Computed values

TiTa2S6 (P-31m) by r2SCAN -> mean absorption cross section per unit volume of a small sphere in water at wavelengths from 700 to 1350 nm 8.2 μm² per μm³, mean absorption cross section per unit volume of a small sphere in water at wavelengths from 400 to 700 nm 21.7 μm² per μm³
Mg2RuZn (Fm-3m) by r2SCAN -> mean absorption cross section per unit volume of a small sphere in water at wavelengths from 700 to 1350 nm 5.5 μm² per μm³, mean absorption cross section per unit volume of a small sphere in water at wavelengths from 400 to 700 nm 20.5 μm² per μm³
Ir₂NaB₂ (Fddd, #70) by r2SCAN -> mean absorption cross section per unit volume of a small sphere in water at wavelengths from 700 to 1350 nm 7.6 μm² per μm³, mean absorption cross section per unit volume of a small sphere in water at wavelengths from 400 to 700 nm 14.2 μm² per μm³
In₂PdCa (Cmcm, #63) by r2SCAN -> mean absorption cross section per unit volume of a small sphere in water at wavelengths from 700 to 1350 nm 6.0 μm² per μm³, mean absorption cross section per unit volume of a small sphere in water at wavelengths from 400 to 700 nm 18.0 μm² per μm³
In₇Nb₂C (R3̄m, #166) by r2SCAN -> mean absorption cross section per unit volume of a small sphere in water at wavelengths from 700 to 1350 nm 1.8 μm² per μm³, mean absorption cross section per unit volume of a small sphere in water at wavelengths from 400 to 700 nm 7.0 μm² per μm³
Ga₃PdSr₂ (P6̄m2, #187), wavelength: 633, thickness: 10 by PBEsol -> mean absorption cross section per unit volume of a small sphere in water at wavelengths from 700 to 1350 nm 7.6 μm² per μm³, mean interband contribution to Im ε between 800 and 2500 nm 18.1
SnSb2Te (R-3m) by r2SCAN -> mean absorption cross section per unit volume of a small sphere in water at wavelengths from 700 to 1350 nm 1.2 μm² per μm³, mean absorption cross section per unit volume of a small sphere in water at wavelengths from 400 to 700 nm 5.8 μm² per μm³
SbAs (Fm3̄m, #225) by r2SCAN+rVV10 -> mean absorption cross section per unit volume of a small sphere in water at wavelengths from 700 to 1350 nm 0.7 μm² per μm³, mean absorption cross section per unit volume of a small sphere in water at wavelengths from 400 to 700 nm 2.5 μm² per μm³
Al₂PdRu (Fm3̄m, #225) by r2SCAN -> mean absorption cross section per unit volume of a small sphere in water at wavelengths from 700 to 1350 nm 6.9 μm² per μm³, mean absorption cross section per unit volume of a small sphere in water at wavelengths from 400 to 700 nm 19.9 μm² per μm³
CdPd₅Se (P4/mmm, #123) by r2SCAN -> mean absorption cross section per unit volume of a small sphere in water at wavelengths from 700 to 1350 nm 3.3 μm² per μm³, mean absorption cross section per unit volume of a small sphere in water at wavelengths from 400 to 700 nm 17.7 μm² per μm³
Pd₅Mg₃Lu₂ (R3̄m, #166) by r2SCAN -> mean absorption cross section per unit volume of a small sphere in water at wavelengths from 700 to 1350 nm 2.2 μm² per μm³, mean absorption cross section per unit volume of a small sphere in water at wavelengths from 400 to 700 nm 38.3 μm² per μm³